Computed values

compound & space group & system & lab value & functional & remark & result \\
\hline
NiSeS & R-3m & sheet, 2 layers & - & rVV10 & - & cleavage energy 0.67 J/m2 \\
Cd2Hg2ZnS5 & Cm & Cd_Hg^0 (site 1 of 2), 50-atom cell, from the pure elements & - & HSE06 & doubtful: it includes the strain energy of another functional's geometry & defect formation energy -1.08 eV \\
InGaAl3As3Sb2 & C222 & - & - & PBEsol & - & mixing enthalpy with respect to I-4m2 Ga2Al3As3Sb2 and I-4m2 In2Al3As3Sb2 -0.171 meV/atom; harmonic average of the effective mass of holes over crystal directions 0.133 m₀ \\
Mg4RhGa & I4/mcm & Zn_Ga, 1 in 4 & - & AM05 & doubtful: it includes the strain energy of another functional's geometry & substitutional energy 0.30 eV \\
Cs2IrF6 & Fm-3m & neutral Ir vacancy, 36-atom cell & - & r2SCAN & - & average nearest-neighbor outward relaxation at the defect site 0.525 Å; displacement d_max of the most displaced host atom 0.525 Å \\
spinel Mg2VO4 & - & Nb_V, 1 in 4 & - & HSE06 & - & total magnetization of the cell 4 μB; highest spin moment of any atom 1.361 μB \\
Sr2CaPt7Al2 & C2/m & Zn_Al, 1 in 6 & - & MACE-MPA-0 (machine-learned potential) & - & substitutional energy 1.05 eV \\
Ag9Cu3Sn4 & Pm & V_Ag^0 (site 2 of 9), 32-atom cell, from the pure elements & - & r2SCAN & - & defect formation energy 0.37 eV \\
MgBi2Te4 & R-3m & sheet, 1 layer & - & HISS & doubtful & electron band mass 0.12 m₀ \\
orthorhombic Cu3AsS4 & - & Au_As, 1 in 4 & - & PBEsol & - & DOS near E_F (about ±0.4 eV) 0.397 states/eV per atom \\
Ni2H & P-3m1 & - & NiH0.5 (alloy): formation enthalpy = -2.2 kJ/mol (298 K, calorimetry) & r2SCAN & - & formation energy per atom 0.04 eV/atom \\
CaYS2 & P4/mmm & (110) surface, 8.3 Å film & - & PBEsol & - & DOS near E_F (about ±0.2 eV) 0.267 states/eV per atom \\
WMo3Se7Te & P3m1 & Bi_W, 1 in 4 & - & r2SCAN+D3(BJ)-ATM & doubtful: the moment doesn't fit the electron count, so bands are partly filled on this k-mesh & total magnetization of the cell 0.778 μB; highest spin moment of any atom 0.166 μB \\
TlAlSe2 & I4/mcm & - & - & PBEsol & - & formation energy per atom -0.70 eV/atom \\
Fe5O8(100) surface & C2/m & 14.3 Å film & - & HSE06 & - & highest spin moment of any atom 4.185 μB \\
SrPtPoO6 & P312 & - & - & optB86b-vdW & doubtful & harmonic average of the effective mass of holes over crystal directions 1.847 m₀ \\
Fe3Ir3Co8 & Cmmm & - & - & PBEsol & - & formation energy per atom 0.03 eV/atom \\
Ag2AlBO4(100) surface & I-4 & 9.6 Å film & - & PBEsol & - & VBM depth below vacuum 5.44 eV \\
KTi2F7 & Cmmm & Ti_i^0, 30-atom cell, from the pure elements & - & LDA & doubtful: it includes the strain energy of another functional's geometry & defect formation energy 2.46 eV \\
AlBN2 & P-4m2 & - & - & HSE06 & - & calculated band-gap energy 3.90 eV \\
LaY5As5P & Cm & - & - & PET-MAD-S 1.6 (machine-learned potential) & - & S-wave velocity of the polycrystalline material 3.112 km/s; elastic-constant Debye temperature T_D 349.5 K \\
HfTi2O(100) surface & Cmmm & 11.4 Å film & - & HSE06 & - & calculated band-gap energy 0.00 eV \\
Y5C & R-3m & C_i^0, 24-atom cell, Y-rich & - & r2SCAN & - & defect formation energy 0.23 eV \\
Hf2ZrFe6Al3 & Immm & - & - & PBEsol & - & magnetization M 0.22 Bohr magnetons per atom \\
HfTaSi & I4/mmm & - & - & MACE-MPA-0 (machine-learned potential) & - & C44 97.81 GPa; polycrystalline Poisson's ratio ν (Hill average) 0.335 \\
HfCo2Al5(100) surface & I4/mmm & 9.8 Å film & - & r2SCAN & - & DOS near E_F (about ±0.2 eV) 0.616 states/eV per atom \\
CaIrGaAl & R3m & (11-20) surface, 8.5 Å film & - & PBEsol & - & DOS near E_F (about ±0.2 eV) 0.712 states/eV per atom \\
Y2SnC & R-3m & - & - & PET-OMat-S (machine-learned potential) & - & volume per atom 22.6 Å^3/atom \\
SrTeO4(100) surface & Pbcn & 8.4 Å film & - & HISS & - & EA 4.25 eV \\
Zr2TiZn3 & - & thin film exposing the (101) face, about 12 Å thick ({310} on the underlying cubic axes), with Cd for the outermost Zn & - & r2SCAN & - & spin polarization near the Fermi level 6.91 %; highest spin moment of any atom 1.060 μB \\
Ca8PN4(001) surface & F-43m & 15.7 Å film & - & HSE06 & - & WF 1.99 eV \\
Ca2MgZn4Ge3 & P-4m2 & Mg_Ca^0, 30-atom cell, from the pure elements & - & r2SCAN & - & defect formation energy 1.98 eV \\